Calculated properties

Calculations on gaseous RuF3⁺ (triplet, cation of: ruthenium trifluoride) with ωB97X-D3(BJ) (remark: a ground state's spin is unsure) yield a zero-point energy of 0.168 eV.
Calculations on an isolated pair of neutral Ar and Mo atoms (lowest electronic state found, relative to the separate atoms) with scalar-relativistic Hartree-Fock (remark: not checked against measurements) yield a potential energy of interaction with the atoms 3.25 Å apart of 0.188 eV and a potential energy of interaction with the atoms 3.5 Å apart of 0.113 eV.
Calculations on the etch step *MgBr + HBr(g) → *MgBr-Br + H (on 1 O) (HBr splitting its H-Br bond; once the site has reacted with 1 HBr) on bare MgO(100) (1.41 nm² cell) with RPBE//r2SCAN+rVV10 (remark: not checked against measurements; a barrierless path may exist; a lower path may exist) yield a reaction barrier measured from the adsorbed initial state of 0.36 eV and a ΔE$_{TS}$ vs. isolated reactants of 0.08 eV.
With r2SCAN, we obtain for polar o-HfO$_2$ with 12.5% of the cations replaced by Yb and 3.12% of the O sites left vacant as compensation (fully relaxed, one Hf$_{28}$Yb$_4$O$_{62}$ special quasirandom structure (SQS), single-domain, x_1 along the long axis and x_3 along P, with P referenced to fluorite) (remark: not checked against measurements) an e$_{33}$ of -0.62 C/m2, an e$_{31}$ of -0.52 C/m2, an e$_{32}$ of -1.02 C/m2, an e$_{15}$ of 0.10 C/m2 and an e$_{24}$ of 0.64 C/m2.
Calculations on FeF(H$_2$O)$_5$⁺ (aq) (octahedral, S = 2) with B3LYP-D4/C-PCM with no outer waters yield a Fe–F bond length of 1.920 Å, a length of the shortest Fe–OH₂ bond of 2.195 Å and a greatest iron–oxygen bond length to an aqua ligand of 2.211 Å.
With TASK, we obtain for an O vacancy with 2 N replacing 2 neighboring O near the a-SiO$_2$/a-InGaZnO$_4$ interface (model 2) (0.5 Å into the a-InGaZnO$_4$ from interface 2) (remark: one site in one model; a metastable level in HSE06; the glass itself may hold the carrier; includes a wider rearrangement of the stack; the same calculation in HSE06 missed its lab check) a (+1/0) charge transition level above the a-InGaZnO$_4$ VBM of 0.43 eV.
Calculations on a silicon dangling bond back-bonded to three nitrogen atoms near the interface of Si$_3$N$_4$ on polar GaN faces (5.1 Å into the amorphous Si3N4 from interface 2, the N face, (000-1), of GaN against Si3N4, total charge 0, reaction: Si-H + H′2 → Si-H′ + HH′) with HISS + transition-state theory with a kT/h prefactor (remark: one path at one site in one model; a route with other bond changes is lower; not checked against measurements) yield a log₁₀ of the forward reaction rate (s⁻¹) including zero-point energy at 125 °C of -24.1, a log₁₀ of the forward reaction rate (s⁻¹) including zero-point energy at 400 °C of -8.8, a log10 of the ZPE-corrected reverse rate constant in s⁻¹ at 125 °C of -24.1 and a log10 of the ZPE-corrected reverse rate constant in s⁻¹ at 400 °C of -8.8.
Calculations on orthorhombic Pca2_1 Hf$_{0.5}$Zr$_{0.5}$O$_2$ with Al and Si on 6.25% and 3.12% of the cation sites and compensating V_O on 1.56% of the O sites (fully relaxed Zr$_{15}$Hf$_{14}$Al$_2$SiO$_{63}$ supercell, one special quasi-random structure) with r2SCAN+rVV10 (remark: the polar phase is strongly distorted) yield an effective coordination number of Al of 5.0, an average bond length l$_{av}$ of Al of 1.891 Å, an effective coordination number of Hf of 6.4, an average bond length l$_{av}$ of Hf of 2.117 Å, an effective coordination number of Zr of 6.4 and an average bond length l$_{av}$ of Zr of 2.133 Å.